{"formula": "HfTi3O8", "sg": "Cm", "xc": "GGA-PBEsol", "hole effective mass mh* harmonically averaged over directions [m0]": 3.089}
{"formula": "ZnSCl", "sg": "P2_1/m", "xc": "PBE+D3(BJ)", "formation energy from the elements [eV per atom]": -0.74}
{"formula": "CdMg5O6", "sg": "P2/m", "case": "on the lattice of Mg5ZnO6", "xc": "GGA-PBE", "average nearest-neighbour interatomic distance [Å]": 2.088, "mean bond length between the Cd site and its 6 nearest neighbours [Å]": 2.255}
{"formula": "GeMoO3", "case": "isolated sheet", "xc": "GGA-PBE", "density of electronic states g(E) within roughly 0.2 eV on either side of the Fermi level [states/eV per atom]": 0.613}
{"formula": "Al3As2PO12", "sg": "C2", "case": "-0.8% uniaxial strain along [001]", "xc": "GGA-PBE", "V/N [Å³/atom]": 14.2}
{"formula": "Sn2TiS3Se3", "case": "isolated sheet, +0.5% uniaxial strain along a shortest lattice vector", "xc": "HSE", "remark": "doubtful", "VBM depth below vacuum [eV]": 6.62}
{"formula": "Sb2S3", "sg": "C2/m", "case": "-1.5% biaxial strain in the (001) plane", "xc": "PBE+D3(BJ)", "maximum first-shell Sb–neighbour separation r_max [Å]": 2.848, "strain component in the direction normal to (001) [%]": 1.889}
{"formula": "TiSi2O6", "sg": "C222", "case": "-2.25% biaxial strain in the (100) plane, other dimensions held", "xc": "RPBE+U", "conduction-band effective mass [m0]": 3.14}
{"formula": "Mn2ZnTe4", "sg": "Fd-3m", "xc": "GGA-PBEsol", "density of electronic states g(E) within roughly 0.4 eV on either side of the Fermi level [states/eV per atom]": 0.477, "spin polarisation near the Fermi level [%]": 42.19, "largest local magnetic moment (spin contribution) [μB]": 3.797}
{"formula": "LiSbSeTe", "sg": "P3m1", "xc": "SevenNet-l3i5 (machine-learned potential)", "V/N [Å³/atom]": 26.2}
{"formula": "ZrO2", "sg": "P42/nmc", "case": "+1.5% uniaxial strain along [110], other dimensions held", "xc": "PET-OMAD-S (machine-learned potential)", "strain energy Es [meV per atom]": 3.416, "stress along the uniaxial loading direction (positive for tension) [GPa]": 6.498}
{"formula": "beta-PbLi", "xc": "GGA-PBEsol", "a [Å]": 3.504, "calculated density [g/cm³]": 8.262, "average nearest-neighbour interatomic distance [Å]": 3.035, "shortest Li–neighbor distance in the first coordination shell [Å]": 3.035, "maximum first-shell Li–neighbour separation r_max [Å]": 3.035, "measured": "a = 3.52 Å (CsCl type)"}
{"formula": "ordered Sn0.25Si0.75", "sg": "R3m", "case": "+3% uniaxial strain along [0001]", "xc": "GGA-PBE", "strain energy Es [meV per atom]": 9.071, "stress along the uniaxial loading direction (positive for tension) [GPa]": 4.014}
{"formula": "Al2BiLaO6", "sg": "R3", "xc": "PBEsol0", "computed smallest direct gap [eV]": 5.151}
{"formula": "Ba2BiTaO6", "sg": "P4/mmm", "xc": "revPBE", "remark": "doubtful: it includes the strain energy of another functional's geometry", "formation energy from the elements [eV per atom]": -2.19}
{"formula": "ordered Sn0.5Si0.5O2", "sg": "P2", "xc": "DFT-LDA", "remark": "doubtful", "hole effective mass mh* harmonically averaged over directions [m0]": 5.252}